First-principles data

HSE06 gives Zr2CoAs2 (P63/mmc) a density of states within about 0.2 eV of the Fermi level of 0.155 states/eV per atom, a shear modulus (Hill average) of 83.03 GPa, a Young's modulus (Hill average) of 209.7 GPa, an elastic constant C11 of 262.7 GPa, an elastic constant C12 of 113.1 GPa and an elastic constant C13 of 102.3 GPa.
HSE06 gives ScSnN2 (P4/mmm) a density of states within about 0.2 eV of the Fermi level of 0.222 states/eV per atom and a mean Fermi velocity of 9.410 10⁵ m/s.
GAM predicts that GaAlNBi (Pmn2$_1$, No. 31) has a density of states within about 0.2 eV of the Fermi level of 0.290 states/eV per atom.
r²SCAN+D3(BJ) predicts that TaTi2Se4Te2 (P3m1) (+2% biaxial strain in the (0001) plane) (remark: doubtful: the average over energy may be far from the value at the Fermi level itself, and can even change the other way) has a density of states within about 0.2 eV of the Fermi level of 0.752 states/eV per atom.
r²SCAN+SOC gives SrAu2Al2 (P4/nmm) a density of states within about 0.2 eV of the Fermi level of 0.409 states/eV per atom.
PBEsol gives Ba$_6$MgPbO$_2$ (Fm$\bar{3}$m, No. 225) (-1% (001) biaxial strain) a density of states within about 0.2 eV of the Fermi level of 0.967 states/eV per atom, an energy relative to the unstrained cell of 1.134 meV/atom and a mean in-plane stress, positive in tension of -0.590 GPa.
LDA predicts that W6NiGa (Pm-3) has a density of states within about 0.2 eV of the Fermi level of 0.551 states/eV per atom.
r2SCAN gives Ir$_4$BSi (C2/m, No. 12) a density of states within about 0.2 eV of the Fermi level of 0.540 states/eV per atom.
HSE06 gives CsCuAs (C2/m, No. 12) (-1.5% (100) biaxial strain) a density of states within about 0.2 eV of the Fermi level of 0.278 states/eV per atom.
PBEsol gives chromium diboride (R$\bar{3}$m, No. 166) ((10$\bar{1}$0) biaxial strain, ε$_∥$ = +2.4%, ε$_⊥$ = 0) a density of states within about 0.2 eV of the Fermi level of 0.436 states/eV per atom, an energy relative to the unstrained cell of 20.21 meV/atom and a mean in-plane stress, positive in tension of 16.63 GPa.
optPBE-vdW gives RePd5 (Cmmm) (+2.4% biaxial strain in the (001) plane) a density of states within about 0.2 eV of the Fermi level of 1.003 states/eV per atom, an energy relative to the unstrained cell of 12.54 meV/atom and a mean in-plane stress, positive in tension of 5.132 GPa.
r2SCAN gives La2Pd4Pt2Al (C2/m) (+3.6% uniaxial strain along [001]) a density of states within about 0.2 eV of the Fermi level of 0.364 states/eV per atom, an energy relative to the unstrained cell of 7.628 meV/atom and a uniaxial stress, positive in tension of 3.617 GPa.
r2SCAN predicts that CaLaNi$_2$Si$_4$ (Amm2, No. 38) has a density of states within about 0.2 eV of the Fermi level of 0.390 states/eV per atom, a shear modulus (Hill average) of 64.34 GPa, a Young's modulus (Hill average) of 160.7 GPa, a Poisson's ratio (Hill average) of 0.249, a longitudinal speed of sound in a polycrystal of 6.282 km/s and a transverse speed of sound in a polycrystal of 3.631 km/s.
PBEsol gives Rh$_3$Co$_4$Ti (Pmm2, No. 25) (with the lattice vectors of Rh$_3$Co$_4$Ni) a density of states within about 0.2 eV of the Fermi level of 1.056 states/eV per atom, a spin polarisation near the Fermi level of 0.90 % and a largest spin moment on one atom of 1.641 μB.
SCAN predicts that LaLuBi$_2$ (P4/mmm, No. 123) has a density of states within about 0.2 eV of the Fermi level of 0.121 states/eV per atom.
SCAN gives Hf4PtPd (P4/mmm) (+1.5% biaxial strain in the (001) plane) a density of states within about 0.2 eV of the Fermi level of 0.510 states/eV per atom.
GAM gives Hf$_2$Mn$_3$Co (R$\bar{3}$m, No. 166) a density of states within about 0.2 eV of the Fermi level of 0.936 states/eV per atom, a spin polarisation near the Fermi level of 40.74 % and a largest spin moment on one atom of 1.955 μB.
LDA predicts that LiTiSe2 (P-3m1) (at 4 GPa) has a density of states within about 0.2 eV of the Fermi level of 0.513 states/eV per atom and a mean Fermi velocity of 3.842 10⁵ m/s.
r2SCAN predicts that Sn$_3$CdS$_4$ (Pm$\bar{3}$m, No. 221) (with the lattice vectors of Sn$_3$ZnS$_4$) has a density of states within about 0.2 eV of the Fermi level of 0.134 states/eV per atom, a shear modulus (Hill average) of 32.59 GPa, a Young's modulus (Hill average) of 85.35 GPa, an elastic constant C11 of 169.5 GPa, an elastic constant C12 of 27.17 GPa and an elastic constant C44 of 18.13 GPa.
TPSS gives Hf$_2$InP (P6$_3$/mmc, No. 194) a density of states within about 0.2 eV of the Fermi level of 0.292 states/eV per atom.
PBEsol+SOC gives NiIr$_2$Cu$_3$ (Pmmm, No. 47) a density of states within about 0.2 eV of the Fermi level of 0.938 states/eV per atom.
PBEsol+SOC predicts that Y$_3$GeC (Pm$\bar{3}$m, No. 221) (with the lattice vectors of Y$_3$SnC) has a density of states within about 0.2 eV of the Fermi level of 0.470 states/eV per atom.
r2SCAN predicts that Zr2HfPdSi4 (Pm) (+1.2% uniaxial strain along [100]) has a density of states within about 0.2 eV of the Fermi level of 0.463 states/eV per atom, an energy relative to the unstrained cell of 1.008 meV/atom and a uniaxial stress, positive in tension of 0.748 GPa.
MS-PBEl gives Fe2MnPd (Fm-3m) (at 15 GPa) a density of states within about 0.2 eV of the Fermi level of 1.046 states/eV per atom, a mean Fermi velocity of 2.267 10⁵ m/s, a spin polarisation near the Fermi level of 6.77 % and a largest spin moment on one atom of 2.697 μB.
HSE06 gives Ba$_5$Mg (Cmmm, No. 65) a density of states within about 0.2 eV of the Fermi level of 1.108 states/eV per atom, a shear modulus (Hill average) of 5.89 GPa, a Young's modulus (Hill average) of 14.58 GPa, an energy relative to the C2/m structure of 31.48 meV/atom, a Poisson's ratio (Hill average) of 0.238 and a longitudinal speed of sound in a polycrystal of 2.236 km/s.
rev-vdW-DF2 predicts that Ti4SnC2Se (P-6m2) (at 10 GPa) has a density of states within about 0.2 eV of the Fermi level of 0.424 states/eV per atom.
LDA gives CuAu$_2$Sb (Pmmm, No. 47) (remark: doubtful) a density of states within about 0.2 eV of the Fermi level of 0.382 states/eV per atom and a mean Fermi velocity of 9.391 10⁵ m/s.
HSE06 predicts that Ga$_2$Al$_2$N$_3$P (R3m, No. 160) has a density of states within about 0.2 eV of the Fermi level of 0.054 states/eV per atom.
LDA gives Sc$_3$CoPt$_2$ (P4/mmm, No. 123) (-1.5% (001) biaxial strain) a density of states within about 0.2 eV of the Fermi level of 0.628 states/eV per atom.
SCAN predicts that Sr$_2$Au$_6$In (Fm$\bar{3}$m, No. 225) (remark: doubtful) has a density of states within about 0.2 eV of the Fermi level of 0.219 states/eV per atom.
r2SCAN gives Y3Rh2ZnIn3 (P-62m) a density of states within about 0.2 eV of the Fermi level of 0.581 states/eV per atom.
r2SCAN gives CrRh$_4$NiAl$_2$ (P4/mmm, No. 123) (with the lattice vectors of CrRh$_4$NiGa$_2$) a density of states within about 0.2 eV of the Fermi level of 0.873 states/eV per atom, a spin polarisation near the Fermi level of -5.89 % and a largest spin moment on one atom of 2.860 μB.